| Crystal | System | Functional | Remark | Result |
|---|---|---|---|---|
| SiO$_2$(101) surface (α-cristobalite) bearing 4.9 OH/nm² as single silanols | reaction Si-O-H* + HfCl4 → Si-O-HfCl3* + HCl (next cycle's ligand exchange; following O-H* + SiCl4 → O-SiCl3* + HCl and then O-SiCl3* + H2O → O-SiCl2(OH)* + HCl and then O-SiCl2(OH)* + H2O → O-SiCl(OH)2* + HCl and then O-SiCl(OH)2* + H2O → O-Si(OH)3* + HCl; the grafted Si is bonded to one O of the surface), 1.63 nm² surface cell | transition-state theory on ωB97M-V//r2SCAN+rVV10 | r2SCAN+rVV10 missed its lab check on barriers | log10 of the rate constant of crossing the barrier in s⁻¹ (from the adsorbed state, 100 °C) 0.9; log10 of the rate constant of crossing the barrier in s⁻¹ (from the adsorbed state, 200 °C) 3.5; log10 of the rate constant of crossing the barrier in s⁻¹ (from the adsorbed state, 300 °C) 5.1; log10 of the rate constant of crossing the barrier in s⁻¹ (from the adsorbed state, 400 °C) 6.3 |
| otherwise H-passivated Si(001)-2×1 surface | reaction SnH3* → SnH* + H2(g) (elimination from an adsorbed fragment; the group's H leaves with one of its own H atoms) at the two atoms of one dimer (Ge-SnH3 and Ge-H), 2.36 nm² surface cell | transition-state theory on ωB97M-V//r2SCAN+rVV10 | not checked against measurements; a higher saddle may lie on the way; the surface rearranged as it relaxed | log10 of the rate constant of crossing the barrier in s⁻¹ (400 °C) 1.6; log10 of the rate constant of crossing the barrier in s⁻¹ (600 °C) 4.2; log10 of the rate constant of crossing the barrier in s⁻¹ (800 °C) 5.8; log10 of the rate constant of crossing the barrier in s⁻¹ (1000 °C) 6.9 |
| chlorine-terminated Si(001)-2×1 surface with SB steps in the rebonded configuration | reaction Ge2H6(g) + Cl* → GeH3* + GeH3Cl(g) (exchange with a surface group; the two bonds swap partners) at a surface Si atom that is rebonded to a step, 4.73 nm² surface cell | transition-state theory on HSE06-D3(BJ)//r2SCAN+rVV10 with a ωB97M-V cluster correction | not checked against measurements | log10 of the rate constant of crossing the barrier in s⁻¹ (from the adsorbed state, 800 °C) 1.4; log10 of the rate constant of crossing the barrier in s⁻¹ (from the adsorbed state, 1000 °C) 3.1 |
| hydroxylated m-HfO$_2$(-111) (2.3 terminal OH nm⁻², 2.3 bridging OH nm⁻²) | reaction O-H* + Si2Cl6 → O-Si(SiCl3)Cl2* + HCl (first ligand exchange; SiCl3 = trichlorosilyl), 1.31 nm² surface cell | transition-state theory on HSE06-D3(BJ)//r2SCAN+rVV10 | r2SCAN+rVV10 missed its lab check on barriers; a higher saddle may lie on the way; the saddle may be that of another motion | log10 of the rate constant of crossing the barrier in s⁻¹ (from an intermediate, 100 °C) 2.5; log10 of the rate constant of crossing the barrier in s⁻¹ (from an intermediate, 200 °C) 4.8; log10 of the rate constant of crossing the barrier in s⁻¹ (from an intermediate, 300 °C) 6.3; log10 of the rate constant of crossing the barrier in s⁻¹ (from an intermediate, 400 °C) 7.4 |
| clean Si(001)-(2×1) | reaction GeH4(g) → GeH3* + H* (dissociative adsorption; GeH3 goes to the C atom and H to the Si atom) at the two atoms of one dimer (bare Si and bare C), 2.36 nm² surface cell | transition-state theory on HSE06-D3(BJ)//r2SCAN+rVV10 | r2SCAN+rVV10 missed its lab check on barriers | log10 of the rate constant of crossing the barrier in s⁻¹ (from the adsorbed state, 800 °C) 10.1; log10 of the rate constant of crossing the barrier in s⁻¹ (from the adsorbed state, 1000 °C) 10.3 |
| β-Si$_3$N$_4$(0001) with surface group densities of 6.0 nm⁻² for NH$_2$ and 6.0 nm⁻² for NH | etch step (*N)2(*NH)Si(CH3) + HF(g) + H2O(g) → (*N)2(*NH)SiF + CH4(g) + H2O(g) (HF replacing CH3, with H2O as the proton's relay), 1.50 nm² surface cell | transition-state theory on HSE06-D3(BJ)//r2SCAN+rVV10 with a ωB97M-V cluster correction | r2SCAN+rVV10 missed its lab check on barriers | log10 of the rate constant of crossing the barrier in s⁻¹ (from the adsorbed state, 25 °C) -23.4; log10 of the rate constant of crossing the barrier in s⁻¹ (from the adsorbed state, 250 °C) -8.1; log10 of the rate constant of crossing the barrier in s⁻¹ (from the adsorbed state, 600 °C) 0.1 |
| hydroxylated α-Al$_2$O$_3$(0001) surface (15.3 bridging OH nm⁻²) | reaction O-H* + RuCp2 → O-Ru(C5H5)* + CpH (first ligand exchange), 1.37 nm² surface cell | transition-state theory on rev-vdW-DF2//r2SCAN+rVV10 | r2SCAN+rVV10 missed its lab check on barriers; a lower path may exist | log10 of the rate constant of crossing the barrier in s⁻¹ (from the adsorbed state, 100 °C) -31.5; log10 of the rate constant of crossing the barrier in s⁻¹ (from the adsorbed state, 200 °C) -22.1; log10 of the rate constant of crossing the barrier in s⁻¹ (from the adsorbed state, 300 °C) -16.0; log10 of the rate constant of crossing the barrier in s⁻¹ (from the adsorbed state, 400 °C) -11.7 |
| Ge(111), with one Cl on each top Ge atom | etch step (*Ge)3GeCl + H2O(g) + H2O(g) → (*Ge)3Ge(OH) + HCl(g) + H2O(g) (H2O replacing Cl, with a second H2O as the proton's relay), 1.25 nm² cell | transition-state theory on r2SCAN+rVV10 | this method missed its lab check on barriers; a lower path may exist; the products lie above the transition state | log10 of the rate constant of crossing the barrier in s⁻¹ (from the adsorbed state, 25 °C) -2.4; log10 of the rate constant of crossing the barrier in s⁻¹ (from the adsorbed state, 250 °C) 2.4; log10 of the rate constant of crossing the barrier in s⁻¹ (from the adsorbed state, 600 °C) 4.9 |